Within PBEsol, Hf2TiNbGe2 in P-4m2 is found to have an elastic constant C33 of 317.5 GPa, an elastic constant C44 of 92.33 GPa, a Drude plasma energy (mean over directions) of 3.771 eV, a Drude plasma energy (in the basal plane) of 3.972 eV, a Drude plasma energy (along c) of 3.334 eV and a resistivity times mean free path, ρλ (mean over directions) of 15.29 10⁻¹⁶ Ω m².
Within MACE-MPA-0 (machine-learned potential), YBiO3 in R3c is found to have an energy of formation of -2.52 eV/atom.
CdPbF6 in R-3 (+3% biaxial strain in the (0001) plane) was studied in DD-RSH-CAM, where its calculated band gap equals 7.58 eV.
In3AsS3 in Cm (+4.5% uniaxial strain parallel to [001]) was studied in r2SCAN, where its energy relative to the unstrained cell equals 8.436 meV/atom and its uniaxial stress, positive in tension equals 2.144 GPa.